Simulation summary

r2SCAN+SOC predicts that V3MoRh2 (Cmmm) has a magnetic anisotropy constant of 0.0044 MJ/m³ and a magnetic anisotropy energy of 0.0008 meV per magnetic atom. r²SCAN predicts that Sr4In3Si (Pmm2) has a field gradient Vzz (Si) of 2.72 ×10²¹ V/m² and a field gradient's asymmetry (Si) of 0.88. r2SCAN+rVV10 shifted to the HSE06 gap gives KRuBr5 (P-1) a computed onset above band gap of 0.00 eV, an onset of direct absorption at 10 per μm of 1.70 eV, a direct absorption at 589 nm of 23 per μm and an efficiency of an ideal solar cell 0.5 μm thick by direct absorption of 32.0 %. r2SCAN+rVV10 with HSE06 band edges gives BiOBr(001) deposited on SiB$_3$(110) (remark: this method missed its lab check) a conduction offset (film less substrate) of -1.72 eV. r2SCAN with HSE06 band edges gives Ti-site Nb in In$_2$Ti$_2$O$_7$ (C2/m) (remark: further charges may be stable) a transition level below conduction band (+1/0) of 0.73 eV. r²SCAN predicts that La$_{12}$Co$_6$Si (Im$\bar{3}$) has a mean spins by Hirshfeld partitioning (Co) of 0.82 μB. r2SCAN+U predicts that strontium chromite (I4/mcm) has a computed band gap of 0.33 eV. r2SCAN+rVV10 predicts that Rb$_2$AuI$_8$ (C2/m) has a quadrupole coupling size (Au) of 217 MHz and a highest NQR line (Au) of 109 MHz. r2SCAN+rVV10 predicts that ordered Hg$_{0.2}$Cd$_{0.8}$Po (R3m) has a field gradient Vzz (Hg) of -0.60 ×10²¹ V/m², a field gradient's asymmetry (Hg) of 0.00, a quadrupole coupling size (Hg) of 5.61 MHz and a highest NQR line (Hg) of 2.80 MHz. r2SCAN with HSE06 band edges predicts that vanadium-site Mo in aluminum vanadate (P$\bar{1}$) (2i, frac. coords. 0.48 0.2 0.38, growth conditions minimizing the defect's E$_{form}$) (remark: further charges may be stable) has a formation energy with Fermi level in mid gap of -0.19 eV. r²SCAN predicts that Y2FeZn (P4/mmm) has a Curie temperature of 435 K, a mean field temperature of 677 K and a Curie Weiss temperature of 677 K. r²SCAN gives CeZnSi (P$\bar{6}$m2) a states at the Fermi level of 0.83 per eV per atom. r²SCAN gives Al4AgIrY2 (No. 38) a field gradient Vzz (Ir) of 11.6 ×10²¹ V/m², a field gradient's asymmetry (Ir) of 0.15, a quadrupole coupling size (Ir) of 229 MHz and a highest NQR line (Ir) of 115 MHz. G₀W₀@r2SCAN, plus r2SCAN's shift by spin-orbit coupling gives Ag$_5$SbS$_4$ (Cmc2$_1$) (with r2SCAN cell and atomic positions) a computed least direct gap of 1.59 eV. Experiment gives it a band gap of 1.6 eV (stephanite). GW (G₀W₀@r2SCAN) gives half-Heusler YNiBi a computed band gap with spin-orbit coupling of 0.39 eV. r2SCAN+SOC predicts that TaPtTe5 (Cmcm) (remark: The undoped crystal's own electrons and holes change the coefficient by 10 μV/K or more up to 10²¹ per cm³ at 300 K, up to 10²¹ at 600 K and up to 10²¹ at 900 K, and the second set's often at heavier doping and lower temperature too. Those values hang on the overlap, and on giving electrons and holes the same relaxation time. r2SCAN can close a real gap) has a undoped Seebeck coefficient with scattering by density of states (300 K) of 0 μV/K, a undoped Seebeck coefficient with scattering by density of states (600 K) of -3 μV/K and a undoped Seebeck coefficient with scattering by density of states (900 K) of -4 μV/K.